First-principles data

Task: estimate the ωB97M-V//ωB97X-D3(BJ) result for the gas-phase dissociation SbHBr2 → SbHBr + Br (remark: not checked against measurements).
Answer: BDE(0 K) 2.62 eV

Task: estimate the PBE0-D3(BJ)//ωB97X-D3(BJ) result for the gas-phase dissociation SiMeI3 → SiMeI2 + I (remark: not checked against measurements).
Answer: BDE(0 K) 3.02 eV

Q: What does r2SCAN-D4//ωB97X-D3(BJ) give for the gas-phase dissociation ZrH → Zr + H (remark: not checked against measurements; a ground state's spin is unsure; an atom's spin-orbit lowering may be too small)?
A: The BDE(0 K) is 2.89 eV.

Task: estimate the r2SCAN-D4//ωB97X-D3(BJ) result for the removal of one bromine atom from an isolated WO₂Br molecule to leave WO₂ (remark: not checked against measurements).
Answer: BDE(0 K) 4.35 eV

Q: What does PBE0-D3(BJ)//ωB97X-D3(BJ) give for bond scission in a free Pt(O₂CH) molecule yielding Pt and O₂CH (remark: not checked against measurements; a ground state's spin is unsure)?
A: The BDE(0 K) is 2.92 eV.

Task: estimate the PBE0-D3(BJ)//ωB97X-D3(BJ) result for the gas-phase dissociation NHMe → CH3 + NH (parent molecule: methylaminyl radical) (remark: not checked against measurements).
Answer: BDE(0 K) 3.36 eV

Q: What does r2SCAN-D4//ωB97X-D3(BJ) give for the gas-phase dissociation ZnEt(OiPr) → ZnEt + OiPr (remark: not checked against measurements)?
A: The BDE(0 K) is 3.59 eV.

Task: estimate the ωB97M-V//ωB97X-D3(BJ) result for the gas-phase dissociation InF(NH2) → InF + NH2 (remark: not checked against measurements).
Answer: BDE(0 K) 0.82 eV

Task: estimate the PBE0-D3(BJ)//ωB97X-D3(BJ) result for the gas-phase dissociation Ru(dmbd)(CO)3 → Ru(CO)3 + dmbd (dmbd: 2,3-dimethylbutadiene) (remark: not checked against measurements).
Answer: BDE(0 K) 2.86 eV

Q: What does CCSD(T)//ωB97X-D3(BJ) give for the gas-phase dissociation CHClBr2 → CHClBr + Br (remark: not checked against measurements)?
A: The BDE(0 K) is 2.51 eV.

Task: estimate the r2SCAN-D4//ωB97X-D3(BJ) result for the gas-phase dissociation RuMe(CO)2 → RuMe(CO) + CO (remark: not checked against measurements).
Answer: BDE(0 K) 1.94 eV

Q: What does PBE0-D3(BJ)//ωB97X-D3(BJ) give for the gas-phase dissociation RhOI2 → RhOI + I (remark: not checked against measurements)?
A: The BDE(0 K) is 2.01 eV.

Q: What does ωB97M-V//ωB97X-D3(BJ) give for the removal of one hydrogen atom from an isolated CH₂SH molecule to leave H₂CS (parent molecule: sulfanylmethyl radical) (remark: not checked against measurements)?
A: The BDE(0 K) is 1.88 eV.

Task: estimate the ωB97M-V//ωB97X-D3(BJ) result for the removal of one chlorine atom from an isolated InCl(NH₃) molecule to leave In(NH₃) (remark: not checked against measurements).
Answer: BDE(0 K) 4.58 eV

Task: estimate the CCSD(T)//ωB97X-D3(BJ) result for the removal of one oxygen atom from an isolated IrO₂Br₂ molecule to leave IrOBr₂ (remark: not checked against measurements; some of this molecule's thresholds have a large triples correction).
Answer: BDE(0 K) 3.29 eV

Task: estimate the r2SCAN-D4//ωB97X-D3(BJ) result for the gas-phase dissociation PtHMe3 → PtHMe2 + CH3 (remark: not checked against measurements).
Answer: BDE(0 K) 1.67 eV